Computed values

ammonium bromide phase IV (element: N, hole: whole) was studied in r²SCAN, with a whole hole, where its first inflection of the N K edge with a whole hole equals 405.1 eV, its first peak of the N K edge with a whole hole equals 405.5 eV, its cross-section at the first peak of the N K edge with a whole hole equals 7.723 Mb and its tallest peak of the N K edge with a whole hole equals 405.5 eV.